DFT results

With r2SCAN meta-GGA, we obtain for a (20-21)-oriented CaZn₂N₂ surface (space group #164) a specific surface energy of 1.10 J m⁻².
With r2SCAN meta-GGA, we obtain for a (10-12)-oriented ZrFe₃Ge₂ surface (space group #194) a specific surface energy of 1.97 J m⁻².
With r2SCAN meta-GGA, we obtain for a (11-21)-oriented LiMgAlH₆ surface (space group #150) (remark: may be polar) a specific surface energy of 0.73 J m⁻².
With r2SCAN meta-GGA, we obtain for a (112)-oriented Fe₃Co₅ surface (space group #65) a specific surface energy of 2.77 J m⁻².
Calculations on a (111)-oriented WRu₅Si₄ surface (space group #123) with r2SCAN meta-GGA yield a specific surface energy of 2.32 J m⁻².
Calculations on the (100) surface of TmVO3 (space group Pnma) with r2SCAN meta-GGA yield a specific surface energy of 1.59 J m⁻².
With r2SCAN+rVV10, we obtain for a (01-18)-oriented CdMnTe₂ surface (space group #160) a specific surface energy of 0.44 J m⁻².
With r2SCAN meta-GGA, we obtain for a (001)-oriented Ti₅TaCo₄ surface (space group #123) a specific surface energy of 2.30 J m⁻².
Calculations on a (210)-oriented SnGe₃Te₄ surface (space group #221) with r2SCAN+rVV10 yield a specific surface energy of 0.37 J m⁻².
Calculations on a (100)-oriented CoSeS surface (space group #198) with r2SCAN meta-GGA yield a specific surface energy of 0.48 J m⁻².
Calculations on a (010)-oriented Ru₃Al₂Si surface (space group #65) with r2SCAN meta-GGA yield a specific surface energy of 2.44 J m⁻².
Calculations on the (112) surface of Ti2Cr3Pt3 (space group Pmmm) with r2SCAN meta-GGA yield a specific surface energy of 1.97 J m⁻².
Calculations on the (110) surface of YP5 (space group P21/m) with r2SCAN meta-GGA yield a specific surface energy of 0.78 J m⁻².
With r2SCAN meta-GGA, we obtain for a (0001)-oriented Ca₂Ni₇ surface (space group #166) a specific surface energy of 1.23 J m⁻².
Calculations on a (10-10)-oriented rhombohedral BaCN₂ surface with r2SCAN meta-GGA yield a specific surface energy of 0.24 J m⁻².
With r2SCAN meta-GGA, we obtain for a (110)-oriented HfTiRu₂ surface (space group #123) a specific surface energy of 2.60 J m⁻².
Calculations on a (11-23)-oriented C14 TiZn₂ surface with r2SCAN meta-GGA yield a specific surface energy of 1.84 J m⁻².
With r2SCAN meta-GGA, we obtain for a (11-23)-oriented MgScAlO₄ surface (space group #160) a specific surface energy of 1.69 J m⁻².
Calculations on a (100)-oriented CsLi₂(OH)₃ surface (space group #11) with r2SCAN meta-GGA yield a specific surface energy of 0.23 J m⁻².
Calculations on a (151)-oriented Ta₂V₃B₆ surface (space group #65) with r2SCAN meta-GGA yield a specific surface energy of 3.28 J m⁻².
With r2SCAN meta-GGA, we obtain for a (210)-oriented PdGa₂ surface (space group #225) (remark: perhaps lowered by a distortion) a specific surface energy of 1.03 J m⁻².
With r2SCAN meta-GGA, we obtain for a (105)-oriented Sc₃GeSe₂ surface (space group #71) a specific surface energy of 0.74 J m⁻².
Calculations on the (401) surface of Au6Ga5 (space group Cm) with r2SCAN meta-GGA yield a specific surface energy of 0.60 J m⁻².
Calculations on a (11-22)-oriented BaSiTeO₆ surface (space group #149) with r2SCAN+rVV10 yield a specific surface energy of 1.04 J m⁻².
With r2SCAN meta-GGA, we obtain for a (210)-oriented Ti₆PtSb surface (space group #200) a specific surface energy of 2.01 J m⁻².
With r2SCAN meta-GGA, we obtain for a (023)-oriented Ti₄AlN₂ surface (space group #63) a specific surface energy of 2.06 J m⁻².
With r2SCAN meta-GGA, we obtain for a (10-10)-oriented C36 NbZn₂ surface (space group #194) a specific surface energy of 2.10 J m⁻².
With r2SCAN meta-GGA, we obtain for a (01-12)-oriented CaBeSbH surface (space group #156) a specific surface energy of 0.77 J m⁻².
Calculations on a (114)-oriented CaCu₂P₂ surface (space group #139) with r2SCAN meta-GGA yield a specific surface energy of 0.60 J m⁻².
Calculations on a (110)-oriented KSbO3-type Bi₃Ru₃O₁₁ surface with r2SCAN meta-GGA yield a specific surface energy of 1.05 J m⁻².
With r2SCAN meta-GGA, we obtain for a (0001)-oriented Ti₂InC MAX phase surface a specific surface energy of 1.89 J m⁻².
Calculations on the (112) surface of scheelite-type YVO4 (space group I41/a) with r2SCAN meta-GGA yield a specific surface energy of 1.03 J m⁻².